Relaxed structures from a DFT study of these cases:
- an O vacancy with added N near the interface of orthorhombic Hf0.5Zr0.5O2(100) on amorphous Al2O3
- an O vacancy near the interface of orthorhombic Hf0.5Zr0.5O2(100) on amorphous Al2O3

They can include metastable forms and reference structures, such as a clean host or a free molecule. Learned potentials proposed many of the starting structures, and made any amorphous part.

A periodic cell (Al54Hf25NO180Zr25, charge +5), relaxed in r2SCAN:
285
Lattice="11.3069 0 0 0.0483 11.343 0 0 0 24.4208" pbc="T T T"
O 6.193 1.595 0.097
O 7.091 3.989 0.077
O 3.618 8.177 0.098
O 7.527 8.689 0.084
O 4.485 10.762 0.085
O 1.387 3.405 0.18
O 4.668 4.496 0.203
O 8.665 6.131 0.17
O 8.914 2.169 0.446
O 10.068 10.097 0.357
O 11.121 6.464 0.473
O 1.795 10.978 0.51
Zr 6.409 11.101 0.942
Zr 1.903 1.635 1.138
Zr 4.143 6.403 1.053
Zr 8.856 4.242 1.159
Zr 11.078 8.389 1.244
Hf 1.072 5.052 1.43
Hf 3.244 9.737 1.446
Hf 9.856 0.627 1.525
Hf 5.521 3.037 1.456
Hf 7.529 7.235 1.496
O 3.779 1.825 1.806
O 1.54 8.605 2.049
O 8.165 10.943 1.955
O 10.641 4.043 2.064
O 5.907 6.191 2.222
O 9.429 7.92 2.399
O 0.39 1.14 2.49
O 2.79 5.641 2.52
O 5.075 10.221 2.469
O 7.294 3.416 2.566
O 6.056 1.221 2.696
O 3.852 8.003 2.714
O 1.617 3.398 2.784
O 8.351 5.68 2.774
O 10.583 10.25 2.813
O 0.358 6.412 3.073
O 7.084 8.552 3.083
O 2.63 10.96 3.1
O 9.373 1.773 3.19
O 4.866 3.947 3.211
Zr 4.334 0.655 3.705
Zr 8.791 9.678 3.679
Zr 11.128 2.898 3.773
Zr 6.574 5.134 3.848
Zr 2.102 7.436 3.764
Hf 9.866 6.382 4.045
Hf 7.541 1.86 4.06
Hf 3.06 4.095 4.098
Hf 5.311 8.675 4.06
Hf 0.792 10.917 4.066
O 3.164 2.035 4.63
O 0.936 8.879 4.624
O 7.7 11.132 4.605
O 9.988 4.356 4.653
O 5.433 6.632 4.688
O 0.137 1.292 5.126
O 2.4 5.837 5.119
O 9.201 8.108 5.067
O 4.67 10.407 5.116
O 6.918 3.549 5.196
O 5.793 1.318 5.379
O 1.287 3.568 5.398
O 8.076 5.846 5.365
O 3.534 8.148 5.362
O 10.341 10.395 5.388
O 8.838 2.052 5.809
O 4.327 4.306 5.837
O 11.122 6.591 5.79
O 6.61 8.874 5.775
O 2.066 11.097 5.83
Zr 11.002 8.654 6.34
Zr 1.941 1.805 6.382
Zr 8.733 4.104 6.383
Zr 4.214 6.384 6.368
Zr 6.506 10.912 6.353
Hf 9.976 0.641 6.681
Hf 5.477 2.896 6.727
Hf 0.953 5.17 6.682
Hf 7.753 7.444 6.661
Hf 3.251 9.724 6.7
O 6.063 6.302 7.249
O 3.776 1.726 7.304
O 10.568 4.041 7.301
O 1.523 8.617 7.287
O 8.323 10.84 7.269
O 0.44 1.129 7.742
O 2.713 5.684 7.707
O 9.517 7.966 7.732
O 7.246 3.441 7.784
O 5.036 10.23 7.792
O 1.605 3.403 8.032
O 8.428 5.701 7.987
O 3.897 7.976 7.979
O 10.658 10.213 7.997
O 6.132 1.189 8.082
O 7.158 8.562 8.406
O 9.389 1.824 8.453
O 4.885 4.05 8.472
O 0.371 6.315 8.459
O 2.683 10.832 8.524
Zr 4.369 0.61 9.028
Zr 11.083 2.913 9.004
Zr 6.586 5.214 8.977
Zr 2.101 7.436 8.961
Zr 8.872 9.699 8.979
Hf 3.062 4.108 9.291
Hf 9.874 6.405 9.3
Hf 5.359 8.646 9.319
Hf 0.798 10.859 9.265
Hf 7.594 1.955 9.372
O 5.393 6.636 9.86
O 0.909 8.835 9.943
O 7.83 11.248 9.876
O 3.305 2.075 9.957
O 10.042 4.406 10.005
O 2.437 5.813 10.235
O 0.19 1.242 10.308
O 6.942 3.651 10.399
O 9.299 8.131 10.389
O 8.061 5.918 10.546
O 4.779 10.371 10.544
O 3.487 8.169 10.643
O 10.35 10.454 10.646
O 1.317 3.547 10.694
O 5.86 1.353 10.872
O 6.848 8.926 10.917
O 8.921 2.108 11.12
O 4.348 4.382 11.18
O 2.071 10.979 11.196
O 11.052 6.652 11.262
Zr 1.927 1.661 11.471
Zr 6.77 10.854 11.516
Zr 4.073 6.408 11.588
Zr 11.039 8.742 11.609
Zr 8.641 4.175 11.655
Hf 0.802 5.094 11.906
Hf 7.852 7.385 11.867
Hf 10.106 0.763 12.044
Hf 5.293 2.934 12.085
Hf 3.32 9.664 12.052
O 5.952 6.868 12.424
O 3.498 1.98 12.714
O 10.451 4.137 12.673
O 2.34 6.06 12.692
O 8.516 10.912 12.673
O 1.459 8.652 12.812
O 0.485 1.663 12.914
O 7.103 3.206 12.967
O 8.255 5.744 13.125
O 9.333 8.219 13.241
O 10.949 10.369 13.281
O 5.847 0.044 13.436
O 3.836 7.852 13.377
N 5.343 10.061 13.379
O 6.386 9.184 13.466
O 1.406 3.934 13.833
O 9.534 1.944 13.875
O 2.922 10.46 13.931
Al 11.041 2.992 13.953
Al 5.477 7.565 14.027
Al 9.307 9.926 14.03
Al 2.909 2.905 14.135
O 4.434 3.811 14.065
Al 2.108 7.206 14.063
Al 8.013 2.639 14.343
Al 1.22 9.937 14.258
O 0.285 6.436 14.472
Al 7.701 5.601 14.801
O 5.938 5.993 14.828
Al 10.108 7.377 14.774
Al 6.56 0.063 15.108
Al 4.439 5.09 15.238
Al 4.122 9.905 15.189
O 2.785 5.84 15.267
O 1.742 8.451 15.315
O 8.062 10.416 15.277
O 7.06 1.668 15.393
O 8.184 4.032 15.412
Al 1.008 5.005 15.394
O 10.287 9.035 15.437
O 2.312 2.174 15.516
O 10.877 3.865 15.586
O 5.231 8.424 15.564
O 8.819 6.639 15.713
O 0.849 11.013 15.675
O 5.126 11.199 15.941
Al 1.667 0.997 16.54
Al 9.456 3.881 16.695
O 3.225 9.929 16.689
Al 11.164 9.972 16.679
O 4.408 4.801 16.971
Al 2.27 8.559 17.03
Al 8.343 10.177 17.032
Al 7.382 1.916 17.125
Al 6.089 8.084 17.118
O 1.222 5.238 17.217
O 9.124 2.225 17.281
O 6.632 6.383 17.441
O 7.847 8.553 17.385
O 9.903 10.816 17.51
Al 2.954 5.601 17.604
Al 4.345 11 17.604
O 7.322 0.2 17.665
Al 8.555 6.83 17.706
O 0.465 1.386 17.787
O 6.485 3.174 17.755
O 3.191 7.321 17.811
O 2.834 0.727 17.856
Al 5.934 4.779 17.906
O 0.809 9.128 17.876
O 9.042 5.029 17.966
O 5.356 9.397 18.005
O 10.349 7.136 18.24
Al 10.119 1.117 18.325
Al 0.236 5.843 18.581
O 5.111 0.339 19.025
Al 1.661 1.105 19.189
Al 0.063 8.306 19.322
Al 6.922 0.108 19.42
O 3.151 5.326 19.38
O 1.251 6.975 19.485
O 5.882 4.865 19.663
O 8.014 6.758 19.698
Al 5.049 9.172 19.695
O 10.22 2.162 19.799
O 1.706 2.85 19.77
O 10.883 4.754 19.79
Al 3.095 7.221 19.822
O 8.856 0.202 19.887
Al 9.084 5.123 19.946
O 5.038 7.433 19.893
O 3.266 9.176 19.89
O 0.539 11.188 19.968
O 9.835 8.892 20.118
O 6.87 1.624 20.334
O 8.132 3.716 20.338
Al 3.084 3.857 20.303
Al 6.338 6.386 20.332
O 4.478 2.814 20.384
Al 0.119 3.224 20.433
O 6.465 10.043 20.369
O 2.775 0.526 20.503
Al 4.443 1.068 20.466
Al 6.285 3.341 20.528
Al 8.635 1.982 20.632
Al 10.272 10.578 20.64
Al 2.066 10.232 20.744
O 0.829 8.93 20.962
Al 8.914 7.696 21.122
O 9.334 5.984 21.57
O 3.044 7.165 21.812
O 5.001 0.305 21.98
O 2.54 4.292 21.975
O 7.752 8.694 22.019
O 0.234 2.777 22.137
O 6.446 6.226 22.074
Al 6.314 10.334 22.117
O 6.276 3.491 22.316
O 8.761 2.047 22.39
O 0.463 6.348 22.439
Al 0.275 8.113 22.4
O 2.764 10.098 22.429
O 10.287 10.577 22.39
O 5.3 8.898 22.518
Al 2.131 5.896 22.642
Al 3.598 8.561 22.792
Al 1.802 2.983 22.939
O 9.868 7.992 22.882
Al 3.632 0.141 23.113
Al 6.59 7.777 23.086
Al 10.069 5.989 23.289
O 2.728 1.598 23.409
Al 10.2 2.473 23.398
Al 6.049 4.971 23.399
Al 8.847 9.593 23.388
O 7.442 10.882 23.382
Al 7.357 2.471 23.458
O 10.02 4.218 23.779
O 0.793 8.94 23.828
Al 0.242 10.7 23.796
O 11.131 1.112 24.236
O 5.937 6.682 24.325
O 2.385 5.845 24.385

A periodic cell (Al54Hf25NO180Zr25, charge +5), relaxed in r2SCAN:
285
Lattice="11.3069 0 0 0.0483 11.343 0 0 0 24.4208" pbc="T T T"
O 6.194 1.587 0.108
O 7.088 3.976 0.105
O 3.62 8.194 0.096
O 7.462 8.744 0.114
O 4.499 10.744 0.084
O 1.382 3.427 0.186
O 4.671 4.49 0.221
O 8.6 6.16 0.152
O 8.918 2.189 0.447
O 10.066 10.118 0.366
O 11.111 6.475 0.513
O 1.821 11.01 0.508
Zr 6.411 11.091 0.946
Zr 4.123 6.391 1.038
Zr 1.893 1.665 1.149
Zr 8.849 4.298 1.136
Zr 11.073 8.357 1.2
Hf 5.524 3.043 1.448
Hf 1.052 5.085 1.409
Hf 9.849 0.641 1.532
Hf 7.513 7.248 1.486
Hf 3.229 9.739 1.451
O 3.772 1.812 1.825
O 8.159 10.954 1.977
O 10.628 4.045 2.067
O 1.518 8.61 2.053
O 5.897 6.2 2.223
O 9.417 7.947 2.407
O 0.383 1.148 2.5
O 2.767 5.653 2.525
O 5.053 10.23 2.488
O 7.285 3.427 2.579
O 6.053 1.214 2.693
O 3.835 8.011 2.725
O 1.607 3.399 2.775
O 8.34 5.697 2.779
O 10.562 10.281 2.836
O 0.343 6.408 3.107
O 7.063 8.558 3.116
O 2.611 10.943 3.126
O 9.36 1.773 3.204
O 4.848 3.946 3.215
Zr 4.316 0.664 3.692
Zr 8.778 9.685 3.675
Zr 11.108 2.912 3.753
Zr 6.557 5.147 3.829
Zr 2.078 7.443 3.757
Hf 7.521 1.867 4.043
Hf 9.841 6.403 4.039
Hf 3.036 4.104 4.08
Hf 5.286 8.679 4.068
Hf 0.772 10.913 4.071
O 3.12 2.034 4.63
O 0.905 8.874 4.648
O 7.679 11.132 4.638
O 9.951 4.363 4.65
O 5.4 6.633 4.696
O 0.108 1.294 5.136
O 2.371 5.842 5.128
O 9.171 8.118 5.091
O 6.897 3.556 5.192
O 4.644 10.412 5.15
O 5.747 1.332 5.335
O 1.246 3.58 5.381
O 8.04 5.863 5.37
O 3.501 8.15 5.379
O 10.315 10.393 5.413
O 8.802 2.049 5.821
O 4.288 4.307 5.839
O 11.075 6.589 5.816
O 6.56 8.867 5.83
O 2.032 11.089 5.861
Zr 10.969 8.647 6.349
Zr 6.466 10.929 6.339
Zr 1.892 1.812 6.352
Zr 8.711 4.115 6.354
Zr 4.187 6.381 6.361
Hf 9.938 0.638 6.677
Hf 5.463 2.901 6.682
Hf 0.927 5.17 6.671
Hf 7.714 7.442 6.675
Hf 3.217 9.711 6.718
O 3.744 1.732 7.283
O 10.532 4.037 7.292
O 6.034 6.278 7.259
O 1.492 8.588 7.319
O 8.289 10.816 7.301
O 2.683 5.674 7.72
O 0.402 1.127 7.754
O 7.218 3.444 7.77
O 9.47 7.972 7.768
O 5.006 10.22 7.862
O 6.13 1.169 7.966
O 1.555 3.405 8.005
O 8.403 5.694 7.99
O 3.872 7.958 8.002
O 10.631 10.193 8.026
O 9.35 1.804 8.46
O 4.857 3.997 8.477
O 0.326 6.311 8.476
O 7.117 8.522 8.497
O 2.636 10.802 8.548
Zr 4.32 0.653 8.948
Zr 11.032 2.929 8.985
Zr 6.577 5.177 8.965
Zr 2.074 7.394 8.958
Zr 8.823 9.714 8.988
Hf 7.533 1.957 9.32
Hf 3.029 4.04 9.271
Hf 9.824 6.402 9.305
Hf 0.755 10.9 9.258
Hf 5.312 8.617 9.363
O 3.075 1.994 9.868
O 5.358 6.58 9.85
O 7.734 11.24 9.923
O 9.963 4.405 9.981
O 0.968 8.857 10.021
O 2.389 5.736 10.246
O 0.073 1.261 10.317
O 6.94 3.632 10.392
O 9.242 8.126 10.444
O 5.65 1.408 10.561
O 7.989 5.94 10.577
O 1.224 3.55 10.696
O 3.473 8.053 10.655
O 4.618 10.37 10.674
O 10.247 10.444 10.657
O 8.818 2.112 11.136
O 6.684 8.923 11.073
O 4.29 4.218 11.188
O 11.073 6.649 11.249
O 1.866 10.996 11.221
Zr 1.845 1.695 11.473
Zr 4.115 6.222 11.516
Zr 6.502 10.979 11.453
Zr 10.99 8.729 11.585
Zr 8.602 4.218 11.654
Hf 0.842 5.116 11.911
Hf 7.804 7.425 11.916
Hf 3.044 9.583 11.912
Hf 10.037 0.789 11.992
Hf 5.354 2.767 12.179
O 5.859 6.703 12.471
O 3.414 1.922 12.702
O 10.44 4.2 12.662
O 2.425 6.075 12.724
O 8.431 10.908 12.842
O 0.358 1.685 12.91
O 1.357 8.566 12.928
O 6.221 0.961 12.997
O 7.069 3.516 13.009
O 8.314 5.862 13.184
O 9.468 8.225 13.235
O 10.993 10.447 13.229
O 3.905 8.049 13.518
N 6.276 9.709 13.566
O 9.371 2.015 13.83
O 1.399 3.899 13.823
O 6.854 8.584 13.764
O 2.964 10.387 13.821
Al 10.95 3.018 13.923
Al 2.877 2.83 14.14
O 4.435 3.666 14.107
Al 2.1 7.118 14.125
Al 5.428 7.285 14.115
Al 9.508 9.871 14.053
Al 7.361 0.299 14.226
Al 1.193 9.955 14.245
Al 7.913 2.833 14.366
O 0.383 6.406 14.542
O 5.846 10.265 14.596
Al 10.191 7.339 14.753
Al 7.766 5.649 14.852
O 5.974 5.787 14.885
Al 3.773 9.262 15.039
O 7.101 1.623 15.324
Al 4.469 4.906 15.307
O 2.835 5.746 15.304
O 8.363 10.513 15.256
Al 1.033 4.903 15.429
O 2.079 8.447 15.37
O 10.599 8.992 15.353
O 8.223 4.1 15.494
O 2.33 2.207 15.601
O 10.873 3.813 15.587
O 8.892 6.699 15.729
O 5.107 8.118 15.662
O 0.93 10.99 15.698
Al 1.657 1.012 16.596
O 3.459 9.983 16.622
Al 11.206 9.986 16.724
Al 9.484 3.841 16.759
O 4.413 4.768 17.041
Al 8.306 10.233 17.015
Al 7.35 1.858 17.059
O 1.205 5.227 17.227
Al 6.111 8.054 17.153
Al 2.405 8.647 17.168
O 9.093 2.19 17.297
O 7.858 8.577 17.303
O 6.7 6.368 17.461
O 9.904 10.773 17.527
O 6.516 3.187 17.632
Al 2.944 5.596 17.587
O 7.269 0.192 17.668
Al 8.612 6.87 17.717
O 0.409 1.408 17.789
Al 5.974 4.766 17.912
O 3.229 7.314 17.878
O 0.908 9.189 17.906
O 2.701 0.612 17.964
O 9.211 5.085 17.972
O 5.429 9.365 18.076
Al 4.053 10.738 18.112
O 10.382 7.256 18.215
Al 10.073 1.104 18.375
Al 0.16 5.861 18.556
O 5.079 0.411 19.06
Al 1.57 1.171 19.25
Al 6.877 0.167 19.412
O 3.158 5.285 19.369
Al 0.122 8.335 19.354
O 1.26 6.957 19.454
O 3.388 9.603 19.598
O 1.67 2.917 19.748
O 5.898 4.874 19.658
O 8.025 6.8 19.708
O 8.894 0.257 19.841
O 10.24 2.222 19.807
Al 3.084 7.044 19.845
Al 5.154 9.14 19.793
O 10.886 4.838 19.868
Al 9.09 5.169 20.047
O 4.978 7.423 19.957
O 0.525 11.213 19.99
O 9.902 8.903 20.191
O 6.887 1.663 20.338
Al 3.071 3.848 20.327
O 8.132 3.758 20.326
Al 6.347 6.388 20.349
O 4.491 2.86 20.417
O 6.525 10.093 20.383
Al 4.43 1.125 20.525
Al 0.108 3.297 20.472
O 2.724 0.675 20.59
Al 8.646 2.05 20.632
Al 6.306 3.376 20.58
Al 2.094 10.331 20.738
Al 10.256 10.621 20.659
O 0.965 8.935 20.935
Al 8.934 7.726 21.19
O 9.3 6.029 21.627
O 3.04 7.192 21.772
O 5.018 0.331 22
O 2.525 4.324 21.976
O 6.429 6.234 22.081
O 7.749 8.716 22.053
Al 6.343 10.365 22.134
O 0.247 2.796 22.155
O 8.778 2.073 22.391
O 6.286 3.498 22.351
O 0.463 6.412 22.426
Al 0.29 8.175 22.393
O 5.294 8.907 22.442
O 2.831 10.117 22.375
O 10.315 10.599 22.396
Al 2.107 5.932 22.655
Al 3.6 8.574 22.805
O 9.887 8.04 22.926
Al 1.816 3.006 22.956
Al 3.646 0.162 23.137
Al 6.576 7.788 23.091
Al 10.067 6.044 23.322
O 2.753 1.629 23.431
Al 10.205 2.501 23.416
Al 6.054 4.975 23.428
Al 8.841 9.612 23.417
O 7.469 10.922 23.385
Al 7.372 2.468 23.478
O 10.032 4.255 23.788
O 0.835 8.988 23.819
Al 0.249 10.722 23.819
O 11.14 1.134 24.253
O 5.9 6.703 24.32
O 2.39 5.867 24.377

A periodic cell (Al54Hf25NO180Zr25, charge +4, net moment 1 μB), relaxed in r2SCAN:
285
Lattice="11.3069 0 0 0.0483 11.343 0 0 0 24.4208" pbc="T T T"
O 6.198 1.589 0.111
O 7.091 3.977 0.106
O 3.623 8.194 0.097
O 7.471 8.735 0.109
O 4.5 10.745 0.085
O 1.385 3.428 0.183
O 4.673 4.488 0.222
O 8.605 6.156 0.154
O 8.921 2.19 0.449
O 10.068 10.113 0.366
O 11.116 6.472 0.511
O 1.824 11.01 0.503
Zr 4.127 6.392 1.04
Zr 6.411 11.095 0.952
Zr 1.896 1.666 1.149
Zr 8.853 4.297 1.141
Zr 11.076 8.352 1.2
Hf 1.058 5.085 1.41
Hf 9.851 0.64 1.535
Hf 5.528 3.046 1.453
Hf 7.517 7.247 1.488
Hf 3.231 9.741 1.454
O 3.774 1.816 1.821
O 8.16 10.955 1.973
O 10.633 4.045 2.065
O 1.52 8.612 2.05
O 5.902 6.198 2.221
O 9.421 7.949 2.406
O 0.387 1.151 2.498
O 2.772 5.656 2.525
O 5.056 10.232 2.487
O 7.289 3.43 2.581
O 6.054 1.218 2.696
O 3.837 8.014 2.725
O 1.61 3.403 2.776
O 8.343 5.699 2.781
O 10.56 10.288 2.84
O 0.347 6.411 3.104
O 7.065 8.56 3.111
O 2.613 10.947 3.123
O 9.363 1.777 3.203
O 4.85 3.95 3.216
Zr 4.318 0.668 3.7
Zr 8.779 9.687 3.681
Zr 11.113 2.915 3.759
Zr 6.56 5.152 3.837
Zr 2.081 7.448 3.763
Hf 9.847 6.405 4.046
Hf 7.525 1.872 4.05
Hf 3.039 4.108 4.088
Hf 5.29 8.682 4.072
Hf 0.774 10.918 4.077
O 3.123 2.039 4.628
O 9.956 4.366 4.649
O 0.906 8.878 4.644
O 7.683 11.137 4.633
O 5.401 6.637 4.693
O 0.11 1.3 5.135
O 2.373 5.848 5.128
O 9.174 8.123 5.089
O 4.647 10.417 5.145
O 6.899 3.562 5.194
O 5.752 1.337 5.338
O 1.253 3.584 5.386
O 8.047 5.866 5.372
O 3.506 8.156 5.378
O 10.322 10.397 5.418
O 8.805 2.054 5.82
O 4.292 4.314 5.839
O 11.079 6.593 5.814
O 6.567 8.873 5.819
O 2.036 11.097 5.855
Zr 6.471 10.935 6.347
Zr 1.895 1.817 6.365
Zr 8.715 4.12 6.367
Zr 4.189 6.388 6.371
Zr 10.969 8.652 6.361
Hf 9.938 0.643 6.689
Hf 5.465 2.908 6.692
Hf 0.928 5.175 6.683
Hf 7.718 7.45 6.681
Hf 3.218 9.718 6.723
O 3.748 1.738 7.279
O 10.537 4.038 7.291
O 6.038 6.285 7.253
O 1.493 8.595 7.309
O 8.29 10.822 7.298
O 2.687 5.682 7.722
O 0.406 1.132 7.753
O 7.222 3.454 7.772
O 9.475 7.979 7.769
O 5.008 10.228 7.849
O 6.135 1.178 7.968
O 1.558 3.412 8.014
O 8.407 5.704 7.995
O 3.867 7.97 8
O 10.622 10.207 8.033
O 9.353 1.815 8.458
O 4.861 4.006 8.477
O 0.327 6.316 8.471
O 7.117 8.534 8.477
O 2.635 10.812 8.541
Zr 4.331 0.656 8.959
Zr 11.036 2.93 9.003
Zr 6.583 5.19 8.978
Zr 2.07 7.407 8.969
Zr 8.82 9.72 9.009
Hf 7.54 1.966 9.334
Hf 3.036 4.047 9.287
Hf 9.827 6.415 9.322
Hf 0.754 10.898 9.27
Hf 5.317 8.629 9.364
O 5.351 6.593 9.835
O 3.087 1.998 9.867
O 7.743 11.253 9.919
O 9.966 4.414 9.979
O 0.926 8.855 9.986
O 2.382 5.748 10.248
O 0.077 1.261 10.319
O 6.953 3.65 10.39
O 9.245 8.135 10.447
O 5.667 1.424 10.559
O 7.993 5.957 10.583
O 4.634 10.385 10.644
O 1.234 3.552 10.704
O 3.469 8.071 10.658
O 10.243 10.455 10.677
O 6.705 8.932 11.028
O 8.827 2.119 11.137
O 4.287 4.23 11.181
O 11.083 6.659 11.244
O 1.881 10.98 11.212
Zr 1.843 1.684 11.473
Zr 4.119 6.239 11.525
Zr 6.516 10.986 11.473
Zr 10.992 8.747 11.6
Zr 8.607 4.233 11.666
Hf 0.857 5.134 11.912
Hf 7.791 7.452 11.94
Hf 3.095 9.605 11.94
Hf 10.018 0.799 12.048
Hf 5.349 2.77 12.187
O 5.86 6.676 12.448
O 3.405 1.946 12.7
O 10.464 4.218 12.653
O 2.438 6.079 12.736
O 0.387 1.694 12.918
O 1.379 8.588 12.899
O 8.396 10.953 12.87
O 6.135 0.962 13.004
O 7.086 3.478 13.007
O 8.323 5.847 13.171
O 9.466 8.225 13.228
O 10.973 10.439 13.257
N 6.109 9.713 13.448
O 3.909 8.052 13.521
O 6.811 8.596 13.725
O 9.436 2.038 13.826
O 1.409 3.917 13.849
O 2.953 10.425 13.815
Al 10.975 3.042 13.925
Al 2.879 2.837 14.15
O 4.43 3.685 14.108
Al 2.145 7.162 14.121
Al 5.48 7.334 14.104
Al 9.444 9.882 14.057
Al 1.214 9.957 14.248
Al 7.082 0.123 14.307
Al 7.921 2.729 14.344
O 0.394 6.44 14.537
O 5.625 10.296 14.583
Al 7.771 5.598 14.83
Al 10.18 7.342 14.75
O 5.995 5.798 14.859
Al 3.914 9.373 15.021
O 7.088 1.554 15.319
Al 4.484 4.945 15.289
O 2.841 5.775 15.327
O 2.077 8.495 15.342
O 8.272 10.445 15.27
Al 1.028 4.944 15.424
O 10.54 8.987 15.375
O 8.203 4.034 15.468
O 2.345 2.172 15.597
O 10.871 3.847 15.589
O 8.896 6.649 15.722
O 5.096 8.073 15.691
O 0.919 10.982 15.706
Al 1.661 0.992 16.598
O 3.478 10.006 16.619
Al 9.467 3.834 16.74
Al 11.194 9.968 16.718
Al 7.35 1.833 17.045
O 4.43 4.772 17.024
Al 8.297 10.201 17.02
Al 2.417 8.659 17.111
O 1.214 5.234 17.227
Al 6.11 8.031 17.151
O 9.092 2.178 17.286
O 7.863 8.545 17.33
Al 2.959 5.613 17.549
O 6.702 6.345 17.471
O 9.897 10.763 17.527
O 6.509 3.151 17.645
O 7.274 0.175 17.681
Al 8.608 6.843 17.703
O 0.41 1.402 17.791
Al 5.982 4.741 17.906
O 3.211 7.331 17.88
O 0.915 9.171 17.892
O 2.7 0.603 17.978
O 9.172 5.058 17.972
O 5.438 9.355 18.081
Al 4.058 10.732 18.121
O 10.383 7.225 18.222
Al 10.071 1.095 18.363
Al 0.184 5.852 18.563
O 5.081 0.409 19.066
Al 1.567 1.165 19.252
O 3.164 5.284 19.345
Al 0.128 8.325 19.344
Al 6.878 0.16 19.418
O 1.259 6.947 19.477
O 3.402 9.604 19.616
O 1.67 2.913 19.748
O 5.901 4.857 19.655
O 8.024 6.787 19.715
O 10.24 2.207 19.805
Al 3.085 7.044 19.827
Al 5.162 9.129 19.793
O 8.892 0.247 19.851
O 10.883 4.822 19.854
Al 9.087 5.157 20.031
O 4.98 7.412 19.956
O 0.527 11.205 19.992
O 9.908 8.891 20.187
O 8.134 3.745 20.334
Al 3.073 3.852 20.312
Al 6.347 6.374 20.343
O 6.886 1.651 20.354
O 4.489 2.857 20.42
O 6.523 10.089 20.392
Al 4.425 1.121 20.527
Al 0.106 3.286 20.467
O 2.72 0.675 20.6
Al 8.648 2.036 20.635
Al 6.308 3.365 20.581
Al 2.098 10.326 20.739
Al 10.258 10.61 20.656
O 0.967 8.933 20.934
Al 8.935 7.711 21.179
O 9.311 6.016 21.62
O 3.045 7.191 21.77
O 5.012 0.331 22.006
O 2.528 4.324 21.968
O 7.756 8.702 22.049
O 6.426 6.225 22.078
Al 6.336 10.368 22.138
O 0.248 2.796 22.153
O 8.781 2.067 22.395
O 6.286 3.493 22.354
O 0.469 6.407 22.427
Al 0.292 8.17 22.39
O 5.298 8.903 22.446
O 2.831 10.112 22.38
O 10.314 10.59 22.395
Al 2.114 5.931 22.651
Al 3.603 8.57 22.804
O 9.891 8.03 22.926
Al 1.819 3.008 22.951
Al 3.64 0.16 23.14
Al 6.581 7.782 23.087
Al 10.071 6.039 23.318
O 2.753 1.631 23.431
Al 10.208 2.5 23.417
Al 6.054 4.971 23.427
Al 8.843 9.603 23.413
O 7.468 10.915 23.386
Al 7.376 2.468 23.48
O 10.034 4.252 23.789
O 0.836 8.984 23.817
Al 0.248 10.717 23.818
O 11.139 1.13 24.251
O 5.903 6.7 24.318
O 2.397 5.865 24.375
